Relaxed structures from a DFT study of a free-standing (101) film of 6 cation layers cut from anatase (I41/amd) TiO2; 2×1 cell, bare, doped with 1 La for Ti and 1 F for O per 39 Å² cell

They can include metastable forms, forms that only their symmetry keeps from distorting, and reference structures, such as a clean host or a free molecule. Many lattices were held, and may come from another functional. Learned potentials proposed many of the starting structures, and made any amorphous part.

A film (1 F, 1 La, 47 O and 23 Ti atoms), relaxed in r2SCAN+rVV10:
72
Lattice="7.5494 0 0 1.8873 5.1251 0 0 0 34.1" pbc="T T F"
O 3.785 3.155 6.976
O 7.56 3.154 6.976
O 3.785 0.142 7.625
O 7.56 0.142 7.626
Ti 3.785 4.755 7.838
Ti 7.559 4.754 7.836
O 1.898 1.592 8.381
O 5.672 1.593 8.38
Ti 3.786 1.977 8.392
Ti 7.56 1.975 8.393
O 3.784 3.819 9.345
O 7.558 3.82 9.344
O 3.784 1.574 10.432
O 7.558 1.574 10.433
Ti 3.783 3.324 11.274
Ti 7.556 3.323 11.268
O 1.895 3.731 11.354
O 5.67 3.73 11.355
O 1.896 0.097 11.907
O 5.67 0.098 11.905
Ti 3.784 0.47 11.995
Ti 7.557 0.463 12.001
O 3.781 2.283 12.815
O 7.558 2.284 12.814
O 3.782 0.097 13.95
O 7.555 0.096 13.952
Ti 3.783 1.899 14.741
Ti 7.553 1.899 14.724
O 1.892 2.287 14.849
O 5.669 2.287 14.846
O 3.781 3.767 15.414
O 7.554 3.768 15.414
Ti 1.892 4.131 15.543
Ti 5.669 4.147 15.528
O 3.78 0.845 16.308
O 7.557 0.845 16.305
O 1.893 3.793 17.466
O 5.665 3.794 17.457
Ti 3.783 0.49 18.24
Ti 7.551 0.497 18.195
O 1.891 0.878 18.349
O 5.669 0.869 18.347
O 3.78 2.344 18.932
O 7.554 2.352 18.917
Ti 5.668 2.738 19.035
Ti 1.89 2.705 19.078
O 1.912 4.563 19.804
O 5.656 4.55 19.809
O 1.876 2.39 20.994
O 5.675 2.378 20.951
Ti 1.888 4.24 21.669
Ti 5.672 4.197 21.77
O 7.559 4.588 21.833
O 3.781 4.61 21.874
O 3.772 0.942 22.407
O 7.56 0.946 22.479
Ti 5.67 1.352 22.517
Ti 1.905 1.293 22.636
O 5.653 3.108 23.318
O 1.948 3.197 23.304
O 5.538 0.837 24.41
O 1.969 1.047 24.594
Ti 1.939 2.859 25.1
O 7.554 3.008 25.215
Ti 5.668 2.623 25.392
O 3.827 3.115 25.383
Ti 7.509 4.956 25.904
O 1.734 4.543 26.127
O 5.879 4.262 26.511
La 3.805 5.086 26.73
O 5.634 1.448 26.808
F 1.995 2.191 27.124

A film (1 F, 1 La, 47 O and 23 Ti atoms), relaxed in r2SCAN+rVV10:
72
Lattice="7.5494 0 0 1.8873 5.1251 0 0 0 34.7" pbc="T T F"
O 3.741 3.154 6.995
O 7.513 3.156 7
O 3.74 0.143 7.645
O 7.514 0.143 7.644
Ti 3.739 4.755 7.851
Ti 7.516 4.755 7.864
O 1.852 1.594 8.4
O 5.628 1.593 8.405
Ti 3.739 1.974 8.414
Ti 7.515 1.978 8.416
O 3.739 3.823 9.361
O 7.518 3.818 9.37
O 3.741 1.576 10.45
O 7.516 1.573 10.461
Ti 3.74 3.324 11.277
Ti 7.521 3.32 11.302
O 1.856 3.73 11.379
O 5.63 3.729 11.377
O 1.853 0.098 11.929
O 5.632 0.096 11.931
Ti 3.741 0.456 12.027
Ti 7.518 0.469 12.027
O 3.741 2.29 12.827
O 7.524 2.281 12.846
O 3.747 0.103 13.965
O 7.514 0.093 13.99
Ti 3.74 1.914 14.718
Ti 7.526 1.891 14.777
O 1.857 2.284 14.88
O 5.635 2.295 14.864
O 3.74 3.773 15.433
O 7.526 3.762 15.455
Ti 1.857 4.149 15.577
Ti 5.633 4.123 15.572
O 3.757 0.869 16.304
O 7.52 0.834 16.353
O 1.865 3.791 17.531
O 5.621 3.819 17.464
Ti 3.743 0.555 18.163
Ti 7.535 0.473 18.292
O 1.857 0.886 18.373
O 5.645 0.884 18.381
O 7.531 2.357 18.921
O 3.74 2.352 19.002
Ti 1.853 2.737 19.126
Ti 5.652 2.715 19.108
O 5.63 4.63 19.75
O 1.909 4.52 19.913
O 5.746 2.513 20.964
O 1.657 2.284 21.099
Ti 5.652 4.341 21.545
O 7.579 4.488 21.845
Ti 1.814 4.084 21.862
O 3.779 4.382 21.907
O 3.629 0.989 22.206
Ti 1.846 1.199 22.629
O 7.671 0.581 22.904
La 5.609 1.488 23.072
F 5.833 3.74 23.541
O 1.863 2.897 23.613
O 2.273 0.657 24.66
O 5.702 0.811 25.318
Ti 2.105 2.531 25.539
O 4.025 2.867 25.733
O 7.593 2.882 25.92
Ti 3.984 4.894 26.184
Ti 5.827 2.446 26.436
O 2.08 4.334 26.378
Ti 7.721 4.772 26.606
O 5.777 4.323 26.915
O 1.997 1.367 27.003
O 5.909 1.181 27.705

A film (1 F, 1 La, 47 O and 23 Ti atoms), relaxed in r2SCAN+rVV10:
72
Lattice="7.5494 0 0 1.8873 5.1251 0 0 0 34.2" pbc="T T F"
O 3.694 2.943 6.997
O 7.47 2.941 6.994
O 5.581 5.056 7.641
O 9.357 5.057 7.642
Ti 7.468 4.542 7.845
Ti 3.694 4.544 7.858
O 1.808 1.38 8.4
O 5.581 1.382 8.399
Ti 3.695 1.765 8.413
Ti 7.469 1.762 8.418
O 3.692 3.608 9.366
O 7.468 3.616 9.358
O 7.475 1.371 10.45
O 3.691 1.363 10.459
Ti 3.696 3.119 11.293
Ti 7.465 3.11 11.269
O 1.806 3.519 11.38
O 5.58 3.524 11.369
O 3.698 5.011 11.937
O 7.465 5.017 11.919
Ti 7.464 0.241 12.046
Ti 3.698 0.261 12.021
O 3.704 2.072 12.839
O 7.446 2.091 12.829
O 5.601 5.016 14.002
O 9.352 5.03 13.957
Ti 7.458 1.705 14.709
Ti 3.702 1.712 14.757
O 1.801 2.094 14.844
O 5.579 2.093 14.899
O 3.71 3.569 15.438
O 7.455 3.567 15.469
Ti 1.801 3.896 15.607
Ti 5.581 3.966 15.588
O 7.454 0.646 16.296
O 3.646 0.672 16.354
O 1.864 3.569 17.441
O 5.592 3.675 17.598
Ti 7.442 0.362 18.146
Ti 3.71 0.406 18.28
O 5.546 0.844 18.328
O 1.785 0.729 18.424
O 7.444 2.164 19.008
O 3.708 2.237 19.18
Ti 1.739 2.542 19.217
Ti 5.576 2.666 19.195
O 9.107 4.387 19.638
O 5.583 4.517 19.921
O 1.765 2.265 21.132
O 5.96 2.516 21.229
La 2.254 4.544 21.737
Ti 5.931 4.304 21.849
O 5.593 0.03 22.094
O 4.41 5.112 22.38
F 3.934 2.106 22.784
Ti 1.999 1.748 23.022
Ti 5.929 1.729 23.002
O 7.729 1.33 23.098
O 6.012 3.432 23.686
O 1.924 3.403 23.802
O 5.606 1.153 24.821
O 2.247 1.156 24.853
Ti 5.819 3.02 25.768
Ti 2.061 3.053 25.759
O 3.953 3.43 25.768
O 7.703 3.396 25.846
Ti 5.79 0.226 26.342
Ti 2.08 0.266 26.376
O 2.051 4.894 26.485
O 5.825 4.821 26.643
O 5.849 1.838 27.177
O 2.032 1.865 27.206

A film (1 F, 1 La, 47 O and 23 Ti atoms), relaxed in r2SCAN+rVV10:
72
Lattice="7.5494 0 0 1.8873 5.1251 0 0 0 34.2" pbc="T T F"
O 3.64 2.862 7
O 7.383 2.869 7.008
O 9.279 4.983 7.632
O 5.513 4.981 7.661
Ti 3.615 4.464 7.835
Ti 7.401 4.472 7.872
O 1.73 1.31 8.385
O 5.515 1.301 8.426
Ti 3.618 1.678 8.438
Ti 7.4 1.693 8.418
O 7.419 3.523 9.376
O 3.585 3.561 9.36
O 3.614 1.309 10.435
O 7.418 1.284 10.492
Ti 3.611 3.034 11.244
Ti 7.404 3.058 11.308
O 5.502 3.454 11.347
O 1.733 3.449 11.422
O 7.412 4.938 11.933
O 3.608 4.946 11.962
Ti 3.611 0.136 12.082
Ti 7.401 0.209 12.052
O 3.617 2.007 12.81
O 7.335 2.025 12.872
O 5.563 4.918 13.927
O 9.305 5.016 14.104
Ti 3.596 1.666 14.657
Ti 7.416 1.729 14.802
O 1.698 2.169 14.83
O 5.484 2.034 14.953
O 3.597 3.486 15.502
O 7.415 3.575 15.668
Ti 5.434 3.852 15.732
Ti 1.737 3.993 15.682
O 3.34 0.577 16.145
O 7.399 0.724 16.44
O 5.502 3.574 17.615
O 2.153 3.84 17.734
La 4.169 0.725 18.192
Ti 0.261 0.486 18.344
O 1.815 1.349 18.586
O 6.301 1.315 18.922
F 7.683 3.464 19.282
Ti 2.142 3.002 19.518
O 3.942 2.625 19.585
Ti 5.763 3.047 19.557
O 2.248 4.766 20.174
O 5.644 4.767 20.25
O 1.825 2.575 21.345
O 5.989 2.602 21.388
Ti 2.027 4.432 22.136
Ti 5.807 4.459 22.146
O 7.699 4.832 22.2
O 3.919 4.77 22.333
O 3.918 1.214 22.753
O 7.69 1.107 22.902
Ti 2.014 1.559 22.919
Ti 5.817 1.581 22.934
O 2.027 3.313 23.716
O 5.815 3.326 23.751
O 2.072 1.088 24.838
O 5.764 1.072 24.837
Ti 2.035 2.936 25.771
Ti 5.806 2.935 25.775
O 3.92 3.322 25.792
O 7.696 3.313 25.791
Ti 2.038 0.157 26.349
Ti 5.803 0.151 26.353
O 2.034 4.773 26.539
O 5.807 4.755 26.576
O 2.029 1.764 27.197
O 5.814 1.754 27.2

A film (1 F, 1 La, 47 O and 23 Ti atoms), relaxed in r2SCAN+rVV10:
72
Lattice="7.5494 0 0 1.8873 5.1251 0 0 0 34.4" pbc="T T F"
O 7.536 3.127 6.982
O 3.72 3.109 7.08
O 3.732 0.103 7.685
O 7.523 0.09 7.682
Ti 3.76 4.712 7.944
Ti 7.496 4.715 7.866
O 5.618 1.549 8.393
Ti 7.513 1.921 8.378
O 1.862 1.553 8.466
Ti 3.744 1.952 8.496
O 3.815 3.764 9.445
O 7.44 3.767 9.362
O 7.483 1.493 10.361
O 3.764 1.531 10.617
Ti 7.497 3.319 11.28
O 1.855 3.697 11.278
Ti 3.748 3.257 11.421
O 5.622 3.694 11.545
Ti 7.513 0.429 11.866
O 1.864 0.067 12.049
O 5.617 0.052 11.978
Ti 3.726 0.449 12.234
O 7.579 2.163 12.688
O 3.653 2.3 13.012
F 1.8 4.88 13.82
O 3.85 0.204 14.26
La 7.598 1.82 14.96
Ti 3.824 1.917 14.99
O 5.482 2.633 15.142
O 2.152 2.461 15.442
O 7.629 4.019 15.948
O 3.742 4.359 15.92
Ti 5.523 4.336 16.055
Ti 1.837 4.084 16.415
O 3.917 0.99 16.774
O 7.505 0.774 17.031
O 5.656 3.848 17.961
O 1.892 3.703 18.156
Ti 3.837 0.545 18.705
Ti 7.568 0.532 18.878
O 1.932 0.87 18.965
O 5.674 0.88 18.985
O 3.812 2.377 19.503
O 7.566 2.349 19.559
Ti 5.679 2.811 19.598
Ti 1.934 2.673 19.754
O 5.696 4.56 20.364
O 1.922 4.516 20.463
O 5.674 2.379 21.536
O 1.918 2.341 21.607
Ti 5.69 4.189 22.332
Ti 1.907 4.201 22.391
O 3.805 4.554 22.479
O 7.57 4.558 22.459
O 3.801 0.924 23.019
O 7.572 0.919 23.036
Ti 5.679 1.35 23.088
Ti 1.921 1.308 23.161
O 5.689 3.084 23.924
O 1.911 3.075 23.968
O 5.679 0.841 25.025
O 1.916 0.827 25.057
Ti 1.911 2.69 25.995
Ti 5.685 2.68 25.972
O 3.8 3.065 26.009
O 7.572 3.067 25.998
Ti 7.569 5.032 26.533
Ti 3.801 5.027 26.571
O 1.909 4.516 26.762
O 5.687 4.517 26.756
O 1.908 1.506 27.418
O 5.688 1.507 27.393

A film (1 F, 1 La, 47 O and 23 Ti atoms), relaxed in r2SCAN+rVV10:
72
Lattice="7.5494 0 0 1.8873 5.1251 0 0 0 34.4" pbc="T T F"
O 3.756 3.188 6.999
O 7.473 3.167 7.097
O 3.738 0.146 7.707
O 7.493 0.16 7.699
Ti 3.706 4.773 7.89
Ti 7.526 4.769 7.966
O 1.831 1.607 8.397
Ti 3.726 1.979 8.388
O 5.626 1.61 8.493
Ti 7.507 2.012 8.511
O 3.638 3.824 9.385
O 7.597 3.814 9.463
O 3.68 1.547 10.365
O 7.547 1.581 10.645
Ti 3.714 3.364 11.309
O 5.62 3.745 11.259
Ti 7.516 3.297 11.443
O 1.842 3.732 11.6
Ti 3.739 0.467 11.845
O 1.837 0.099 12.014
O 5.634 0.116 12.036
Ti 7.49 0.494 12.27
O 3.836 2.189 12.698
O 7.372 2.363 13.042
F 5.594 4.836 13.796
O 7.582 0.281 14.278
La 3.69 1.727 14.95
Ti 7.517 2.086 15.037
O 1.698 2.682 15.073
O 5.762 2.361 15.443
O 3.789 4.052 15.895
O 7.472 4.071 15.883
Ti 1.943 4.383 15.957
Ti 5.679 4.002 16.406
O 7.624 1.005 16.756
O 3.758 0.694 17.016
O 1.895 3.835 17.929
O 5.638 3.637 18.139
Ti 7.574 0.498 18.691
Ti 3.758 0.481 18.87
O 1.877 0.849 18.935
O 5.685 0.818 18.97
O 3.769 2.297 19.54
O 7.568 2.347 19.485
Ti 1.888 2.782 19.547
Ti 5.693 2.617 19.748
O 1.908 4.522 20.341
O 5.663 4.468 20.444
O 1.883 2.336 21.509
O 5.672 2.295 21.595
Ti 1.897 4.137 22.31
Ti 5.66 4.154 22.381
O 3.775 4.511 22.441
O 7.56 4.508 22.456
O 3.779 0.872 23.02
O 7.556 0.877 22.997
Ti 1.884 1.308 23.058
Ti 5.679 1.256 23.146
O 1.893 3.038 23.901
O 5.668 3.029 23.952
O 1.885 0.796 25.004
O 5.674 0.78 25.04
Ti 1.891 2.631 25.952
Ti 5.666 2.643 25.98
O 3.777 3.02 25.976
O 7.555 3.018 25.992
Ti 3.775 4.985 26.51
Ti 7.559 4.98 26.554
O 1.893 4.47 26.737
O 5.665 4.469 26.743
O 1.895 1.46 27.372
O 5.662 1.459 27.401
